Calculated properties

Task: estimate the DFT-PBEsol result for TaNbC₂ (P-6m2) (pressure: 20 GPa) (remark: without LO-TO splitting).
Answer: highest zone-center phonon 802 cm⁻¹

Task: estimate the HSE06+D3 result for LaF₂I (R-3m) (under biaxial strain of -1.5% in the (0001) plane).
Answer: calculated smallest direct gap 4.660 eV

Task: estimate the DFT-PBEsol result for ScZn₄As₂ (P4₂/mnm).
Answer: density of states within about 0.4 eV of the Fermi level 0.476 states/eV per atom

Q: What does DFT-PBEsol give for Sr2LaFe3O9 (P-3m1) (+1% biaxial strain in the (0001) plane)?
A: The magnetic moment is 0.65 μB per atom.

Q: What does AM05 give for MoIrCu₄ (F-43m)?
A: The volume is 12.1 Å³ per atom.

Q: What does DFT-PBEsol give for Ca₃Bi₂ (R-3c)?
A: The formation energy is -0.79 eV per atom.
Measurements on Ca3Bi2 (phase not stated) find a formation enthalpy of -126 kcal/mol (298 K).

Q: What does DFT-PBEsol give for LiNCO (R3m)?
A: The volume is 10.8 Å³ per atom.

Task: estimate the DFT-HSE06 result for B₄SbAsP₂ (Pm) (+4.5% shear, axes [010] and [001]).
Answer: calculated smallest direct gap 1.242 eV, hole mass (harmonic mean over directions) 0.315 m_e, energy relative to the unstrained cell 9.641 meV/atom and shear stress 5.091 GPa

Q: What does DFT-PBEsol give for Pb2ZrTiO6 (Pmm2) (-0.75% biaxial strain in the (001) plane)?
A: The energy relative to the unstrained cell is 0.886 meV/atom and the mean in-plane stress, positive in tension is -1.295 GPa.

Task: estimate the DFT-HSE06 result for Ag₂In₂STe₃ (C2) (pressure: 3 GPa).
Answer: calculated band gap 1.19 eV

Task: estimate the DFT-HSE06 result for LuInO3 (R3c).
Answer: formation energy -2.62 eV per atom

Task: estimate the GFN1-xTB (tight binding) result for CV₂ (P-3m1) (ε_[0001] = -2.4%, uniaxial).
Answer: energy relative to the unstrained cell 2.208 meV/atom and uniaxial stress, positive in tension -4.506 GPa

Q: What does DFT-PBEsol give for chalcopyrite CdGeAs2 (I-42d)?
A: The formation energy is -0.06 eV per atom.
Measurements on it find a formation enthalpy of -64.8 kJ/mol.

Task: estimate the HSE06+BSE result for Cs₂HfF₄Br₂ (C2/m).
Answer: binding energy of the lowest direct exciton 1.994 eV, energy of the lowest bright exciton 4.324 eV and refractive index at 589 nm with excitons 1.757

Q: What does DFT-PBEsol give for Fe₁₀CoPd (C2/m)?
A: The density of states within about 0.4 eV of the Fermi level is 0.854 states/eV per atom, the spin polarisation near the Fermi level is -7.22 % and the largest spin moment on one atom is 2.714 μB.

Task: estimate the WC result for In₂O₃ (Cmc2₁).
Answer: calculated band gap 1.17 eV
When In2O3 (cubic bixbyite, Ia-3) is measured, the band gap is 2.9 eV (indirect).

Q: What does mTASK give for Zr₃Ga₄ (Immm)?
A: The calculated band gap is 0.00 eV.

Q: What does DFT-r2SCAN give for AgCu₂S₂O₁₀ (C2/m) (ε_[010] = -2%, uniaxial)?
A: The calculated band gap is 0.00 eV.

Q: What does DFT-r2SCAN give for KHf₂PbS₆ (C2/c)?
A: The mean distance from the S site to its first shell of neighbours is 2.602 Å.

Q: What does DFT-HSE06 give for MgMn₄S₃Se₂ (R3m) (remark: not the ground state)?
A: The formation energy is -1.18 eV per atom.

Q: What does SCAN give for TiPtGe (P4/nmm)?
A: The density of states within about 0.2 eV of the Fermi level is 0.285 states/eV per atom.

Task: estimate the rSCAN result for BaScLiSSe₂ (Cmcm) (remark: doubtful: it includes the strain energy of another functional's geometry).
Answer: formation energy -2.06 eV per atom

Task: estimate the PET-OMat-S (machine-learned potential) result for ScInGaNiO₆ (R3).
Answer: elastic constant C11 201.8 GPa, elastic constant C12 182.8 GPa, elastic constant C13 102.3 GPa, elastic constant C33 230.7 GPa and elastic constant C44 -33.98 GPa

Task: estimate the WC result for Ba₂CrNbO₆ (Fm-3m) (remark: not the ground state).
Answer: formation energy -2.81 eV per atom

Task: estimate the GFN1-xTB (tight binding) result for InGa₄AlP₆ (Pmm2) (ε_[001] = +1%, uniaxial).
Answer: volume 22.8 Å³ per atom

Q: What does AM05 give for MgZn₂Te₃ (I-4m2) (remark: doubtful: it includes the strain energy of another functional's geometry)?
A: The formation energy is -0.54 eV per atom.

Q: What does DFT-r2SCAN give for Co₃AgNi₄ (P4/mmm)?
A: The calculated band gap is 0.00 eV.

Q: What does r2SCAN+rVV10 give for HfSn₂S₅Se (Cm)?
A: The density is 5.144 g/cm³, the mean distance to the nearest neighbour is 2.564 Å, the lattice constant a is 13.70 Å, the lattice constant b is 3.670 Å, the lattice constant c is 8.713 Å and the β of the conventional cell is 105.1 °.

Q: What does DFT-r2SCAN give for TiMo₅Ge₂ (P-4m2) (pressure: 12 GPa)?
A: The lattice constant a is 4.888 Å, the lattice constant c is 4.818 Å, the density is 9.708 g/cm³, the mean distance to the nearest neighbour is 2.492 Å, the shortest distance from Mo to its first shell of neighbours is 2.409 Å and the longest distance from Mo to its first shell of neighbours is 2.993 Å.

Task: estimate the DFT-HSE06 result for Bi₂SSe₂ (C2/m).
Answer: calculated band gap 1.03 eV

Q: What does SevenNet-l3i5 (machine-learned potential) give for Hf₃In₅ (Pmmm) (remark: without LO-TO splitting)?
A: The highest zone-center phonon is 131 cm⁻¹.

Q: What does DFT-r2SCAN give for Hf₂TiO₅ (Cmc2₁)?
A: The longest distance from Hf to its first shell of neighbours is 2.232 Å.